Simulation summary

Compound & Space group & System & Method & Result \\
\hline
SrCaNi2Ag2Si4 & C222 & - & mBEEF & density of states within about 0.4 eV of the Fermi energy 0.505 states/eV per atom \\
Sr$_{8}$BaLaZn$_{2}$ & I4/mmm & - & DFT-LDA & density of states within about 0.4 eV of the Fermi energy 1.404 states/eV per atom \\
V$_{3}$Cu$_{2}$ & I4/mmm & - & GGA-PBEsol & density of states within about 0.4 eV of the Fermi energy 0.757 states/eV per atom; highest Γ-point phonon frequency of the simulation cell 319.3 cm^-1 \\
Sc$_{2}$Mn$_{3}$RuSi$_{4}$ & C222 & - & r²SCAN & density of states within about 0.4 eV of the Fermi energy 0.474 states/eV per atom; spin polarisation in the vicinity of the Fermi level -3.64 %; highest Γ-point phonon frequency of the simulation cell 478.0 cm^-1; largest local spin magnetic moment μ$_{spin}$ 2.886 Bohr magnetons; mixing enthalpy with respect to I4/mmm ScMn$_{2}$Si$_{2}$ and I4/mmm ScRu$_{2}$Si$_{2}$ -6.936 meV atom⁻¹ \\
W$_{2}$Al & I4/mcm & - & r²SCAN & density of states within about 0.4 eV of the Fermi energy 0.590 states/eV per atom; highest Γ-point phonon frequency of the simulation cell 554.4 cm^-1 \\
Ba$_{4}$ZnBi$_{5}$ & C2/m & - & GGA-PBEsol & density of states within about 0.4 eV of the Fermi energy 0.457 states/eV per atom; Voigt–Reuss–Hill shear modulus 13.96 GPa; E$_{VRH}$ 36.83 GPa; highest Γ-point phonon frequency of the simulation cell 153.1 cm^-1; ν$_{H}$ 0.319; v$_{L}$ (polycrystal) 2.627 km s⁻¹ \\
cubic VC & - & - & HISS & density of states within about 0.4 eV of the Fermi energy 0.384 states/eV per atom; highest Γ-point phonon frequency of the simulation cell 678.7 cm^-1 \\
MnV$_{2}$ & I4$_{1}$/amd & - & WC & density of states within about 0.4 eV of the Fermi energy 1.083 states/eV per atom; spin polarisation in the vicinity of the Fermi level -0.07 %; largest local spin magnetic moment μ$_{spin}$ 2.554 Bohr magnetons \\
RuPb$_{2}$ & I4/mcm & cell parameters taken from RuSn$_{2}$ & GGA-PBEsol & density of states within about 0.4 eV of the Fermi energy 0.703 states/eV per atom; highest Γ-point phonon frequency of the simulation cell 234.7 cm^-1 \\
NiAuSn$_{4}$ & P4/mmm & - & GGA-PBEsol & density of states within about 0.4 eV of the Fermi energy 0.456 states/eV per atom; highest Γ-point phonon frequency of the simulation cell 164.3 cm^-1 \\
HfScTa$_{2}$Ga$_{2}$ & Imma & - & r²SCAN & density of states within about 0.4 eV of the Fermi energy 0.682 states/eV per atom; highest Γ-point phonon frequency of the simulation cell 236.3 cm^-1 \\
ordered SnSi$_{0.5}$Ge$_{0.5}$Se$_{3}$ & R3 & - & AM05 & density of states within about 0.4 eV of the Fermi energy 0.402 states/eV per atom; mixing enthalpy with respect to R-3 SnGeSe$_{3}$ and R-3 SnSiSe$_{3}$ 8.862 meV atom⁻¹ \\